According to DFT-PBE, the (11-20) facet of AgAl (P-6m2) (film 4.4 angstroms in thickness) has a mean distance to the nearest neighbour of 2.661 Å, a distance between the film's outermost nuclei of 2.873 Å and a shortest distance between two atoms of 2.657 Å.
At the DFT-PBE level, the (100) facet of In4K (I4/mmm) (film 9.9 angstroms in thickness) shows a mean distance to the nearest neighbour of 3.152 Å, a distance between the film's outermost nuclei of 7.639 Å and a shortest distance between two atoms of 2.937 Å.
At the DFT-PBEsol level, the (001) facet of Ru2Y5 (C2/c) (film 10.7 angstroms in thickness) shows a mean distance to the nearest neighbour of 2.697 Å, a distance between the film's outermost nuclei of 9.415 Å and a shortest distance between two atoms of 2.526 Å.
At the DFT-PBEsol level, the (11-20) facet of N2SiZn (R3m) (film 9.2 angstroms in thickness) shows a mean distance to the nearest neighbour of 1.761 Å, a distance between the film's outermost nuclei of 8.432 Å and a shortest distance between two atoms of 1.640 Å.
At the DFT-PBE level, the (11-20) surface of HgZnSe2 (R3m) (8.5 Å film) shows a mean distance to the nearest neighbour of 2.496 Å, a distance between the film's outermost nuclei of 7.139 Å and a shortest distance between two atoms of 2.430 Å.
At the DFT-PBEsol level, the (100) facet of T′-CuLa2O4 (I4/mmm) (film 7.9 angstroms in thickness) shows a mean distance to the nearest neighbour of 2.133 Å, a distance between the film's outermost nuclei of 6.050 Å and a shortest distance between two atoms of 1.869 Å.
According to DFT-PBEsol, the (110) facet of γ-CuI (film 4.2 angstroms in thickness) has a mean distance to the nearest neighbour of 2.505 Å, a distance between the film's outermost nuclei of 2.493 Å and a shortest distance between two atoms of 2.505 Å.
At the DFT-PBE level, the (110) facet of FeNi2Pt (Pmmm) (film 4.2 angstroms in thickness) shows a mean distance to the nearest neighbour of 2.471 Å, a distance between the film's outermost nuclei of 2.224 Å and a shortest distance between two atoms of 2.437 Å.
According to PBE+D3(BJ), a 2D form of HfTe2 (P-3m1) (5-layer-thick film) has a mean distance to the nearest neighbour of 2.872 Å, a height between the outermost atoms of 30.00 Å and a mean spacing of the layers of 6.598 Å.
At the DFT-PBE level, the (110) surface of zinc-blende GaSb (F-43m) (8.8 Å film) shows a mean distance to the nearest neighbour of 2.676 Å, a distance between the film's outermost nuclei of 7.162 Å and a shortest distance between two atoms of 2.664 Å.
According to DFT (r2SCAN), the (100) surface of ThGeO4 (I41/amd) (10.9 Å film) has a mean distance to the nearest neighbour of 1.849 Å, a distance between the film's outermost nuclei of 9.720 Å and a shortest distance between two atoms of 1.729 Å.
At the DFT (r2SCAN) level, the (11-20) facet of AuCuPdSn2 (P3m1) (film 4.4 angstroms in thickness) shows a mean distance to the nearest neighbour of 2.667 Å, a distance between the film's outermost nuclei of 2.737 Å and a shortest distance between two atoms of 2.627 Å.
According to DFT-PBEsol, the (11-20) surface of MgZn3O4 (P3m1) (8.1 Å film) has a mean distance to the nearest neighbour of 1.920 Å, a distance between the film's outermost nuclei of 6.551 Å and a shortest distance between two atoms of 1.855 Å.
At the DFT-PBE level, the (100) facet of B27 SiTi (film 9.8 angstroms in thickness) shows a mean distance to the nearest neighbour of 2.466 Å, a distance between the film's outermost nuclei of 8.172 Å and a shortest distance between two atoms of 2.388 Å.
At the DFT-PBEsol level, the (11-20) facet of CoGe2IrMn2 (P-6m2) (film 4.1 angstroms in thickness) shows a mean distance to the nearest neighbour of 2.482 Å, a distance between the film's outermost nuclei of 2.442 Å and a shortest distance between two atoms of 2.442 Å.
According to PBE+D3(BJ), a 2D form of IPPt (P3m1) (2-layer-thick film) has a mean distance to the nearest neighbour of 2.551 Å and a mean spacing of the layers of 5.401 Å.
According to DFT-PBE, the (100) surface of SrNi2Ge2 (I4/mmm) (8.4 Å film) has a mean distance to the nearest neighbour of 2.489 Å, a distance between the film's outermost nuclei of 6.657 Å and a shortest distance between two atoms of 2.306 Å.
At the DFT-PBE level, the (100) facet of HfO8Ti2Zr (I-4m2) (film 6.8 angstroms in thickness) shows a mean distance to the nearest neighbour of 1.869 Å, a distance between the film's outermost nuclei of 5.878 Å and a shortest distance between two atoms of 1.788 Å.
At the DFT-PBEsol level, the (11-20) facet of CGePbSi (P3m1) (film 3.8 angstroms in thickness) shows a mean distance to the nearest neighbour of 2.022 Å, a distance between the film's outermost nuclei of 2.961 Å and a shortest distance between two atoms of 1.769 Å.
According to DFT (LDA), the (010) facet of O4SiSn (Cmmm) (film 15.9 angstroms in thickness) has a mean distance to the nearest neighbour of 1.828 Å, a distance between the film's outermost nuclei of 15.12 Å and a shortest distance between two atoms of 1.727 Å.
At the DFT-PBEsol level, the (001) facet of CoPdSi2 (P21) (film 13.8 angstroms in thickness) shows a mean distance to the nearest neighbour of 2.333 Å, a distance between the film's outermost nuclei of 12.79 Å and a shortest distance between two atoms of 2.251 Å.
At the DFT-PBEsol level, the (100) facet of AlNbO4 (P21) (film 4.9 angstroms in thickness) shows a mean distance to the nearest neighbour of 1.838 Å, a distance between the film's outermost nuclei of 4.419 Å and a shortest distance between two atoms of 1.795 Å.
At the DFT-PBE level, the (11-20) surface of BaCu2Ga (R-3m) (6.5 Å film) shows a mean distance to the nearest neighbour of 2.678 Å, a distance between the film's outermost nuclei of 4.883 Å and a shortest distance between two atoms of 2.457 Å.
According to DFT-PBEsol, the (11-20) facet of AsGaInN (P3m1) (film 5.4 angstroms in thickness) has a mean distance to the nearest neighbour of 2.145 Å, a distance between the film's outermost nuclei of 4.710 Å and a shortest distance between two atoms of 1.889 Å.